Computed values

Task: estimate the N12 result for CaScGa (P63/mmc).
Answer: calculated band gap 0.00 eV